Task: estimate the PBEsol result for the band of the Si-O stretch of O bonded to Hf and Si (one mode per cell) at the reacting site after the step O-H* + Hf(MeCp)2Me(OMe) → O-Hf(MeCp)2Me* + MeOH on low-cristobalite SiO$_2$(101) (single-silanol coverage: 4.9 nm⁻²) (1.6 nm² supercell) (remark: not checked against measurements; the product may have lower forms; rough, from few k-points).
Answer: absolute IR intensity A per cell (E ∥ surface, both directions summed) 38 km/mol

Task: estimate the r2SCAN molecular dynamics result for one impact of a neutral 50 eV Ar atom on CH$_3$/Si(111) at full coverage, one CH$_3$ per surface Si atom (incidence angle 0° from the normal, closest approach of the incident line 1.03 Å to H 2.3 Å up and 1.30 Å to H 2.3 Å up from the top, substrate temperature 0 K, depths taken below the uppermost host atom, with negative values above it) (remark: one trajectory, not a mean).
Answer: distance between the projectile and the closest atom at time 327.4 fs 2.61 Å